Calculations on UCr3Na4O14 in No. 2 with r2SCAN shifted to the HSE06 gap yield a refractive index at 589 nm (at 37° from a) of 2.00, a refractive index at 589 nm (at 52° from b) of 2.03 and a refractive index at 589 nm (at 52° from c) of 2.04.

Calculations on Zn2ICl3 in Pmm2 with r2SCAN+rVV10 shifted to the HSE06 gap yield a refractive index at 589 nm (along a) of 1.89, a refractive index at 589 nm (along b) of 1.98 and a refractive index at 589 nm (along c) of 1.92.

Calculations on TiNbO4(OH) in Pnma with r2SCAN+rVV10 shifted to the HSE06 gap yield a refractive index at 589 nm (along a) of 2.07, a refractive index at 589 nm (along b) of 2.02 and a refractive index at 589 nm (along c) of 2.11.

With r2SCAN+rVV10 shifted to the HSE06 gap, we obtain for PaCaRb2Se4 in No. 10 a refractive index at 589 nm (at 36° from c) of 2.13, a refractive index at 589 nm (along b) of 2.24 and a refractive index at 589 nm (at 18° from a) of 2.27.

With r2SCAN+U+rVV10 shifted to the HSE06 gap, we obtain for VCsBr3 in No. 194 a refractive index at 589 nm (across c) of 1.86 and a refractive index at 589 nm (along c) of 1.90.

With r2SCAN shifted to the HSE06 gap, we obtain for TiCuRbSeS2 in No. 11 a refractive index at 589 nm (along b) of 2.86, a refractive index at 589 nm (at 30° from a) of 2.76 and a refractive index at 589 nm (at 54° from c) of 4.68.

Calculations on PuRbCsBr6 in No. 163 with r2SCAN+rVV10 shifted to the HSE06 gap yield a refractive index at 589 nm (across c) of 1.83 and a refractive index at 589 nm (along c) of 1.81.

With r2SCAN+rVV10 shifted to the HSE06 gap, we obtain for ZnInBr3 in P1 a refractive index at 589 nm (at 41° from c) of 2.12, a refractive index at 589 nm (at 50° from c) of 2.17 and a refractive index at 589 nm (at 39° from a) of 2.20.

With r2SCAN shifted to the HSE06 gap, we obtain for Nd3Si2S8Br in C2/c a refractive index at 589 nm (at 9° from a) of 2.47, a refractive index at 589 nm (along b) of 2.48 and a refractive index at 589 nm (nearly perpendicular to the ab plane) of 2.51.

Calculations on ZnEuB5O10 in No. 14 with r2SCAN shifted to the HSE06 gap yield a refractive index at 589 nm (along a) of 1.79, a refractive index at 589 nm (perpendicular to the ab plane) of 1.81 and a refractive index at 589 nm (along b) of 1.82.

With r2SCAN+rVV10 shifted to the HSE06 gap, we obtain for InBa11Sb9 in No. 45 a refractive index at 589 nm (along a) of 3.78, a refractive index at 589 nm (along b) of 4.19 and a refractive index at 589 nm (along c) of 3.76.

Calculations on ordered PbSe0.25S0.75 in No. 65 with r2SCAN+rVV10 shifted to the HSE06 gap yield a refractive index at 589 nm (along a) of 4.72, a refractive index at 589 nm (along b) of 4.72 and a refractive index at 589 nm (along c) of 4.73.

Calculations on C18H18N2O8 in P-1 with r2SCAN+rVV10 shifted to the HSE06 gap yield a refractive index at 589 nm (at 24° from b) of 1.54, a refractive index at 589 nm (nearly perpendicular to the ab plane) of 1.83 and a refractive index at 589 nm (at 37° from a) of 1.88.

Calculations on CsBa2(N3)5 in Pnma with r2SCAN shifted to the HSE06 gap yield a refractive index at 589 nm (along a) of 1.81, a refractive index at 589 nm (along b) of 1.97 and a refractive index at 589 nm (along c) of 1.84.

With r2SCAN+rVV10 shifted to the HSE06 gap, we obtain for SnTlAsF6 in No. 143 a refractive index at 589 nm (across c) of 1.82 and a refractive index at 589 nm (along c) of 1.74.

Calculations on NaCuI3O9 in No. 2 with r2SCAN shifted to the HSE06 gap yield a refractive index at 589 nm (at 23° from b) of 1.87, a refractive index at 589 nm (at 32° from a) of 1.94 and a refractive index at 589 nm (nearly perpendicular to the ab plane) of 1.97.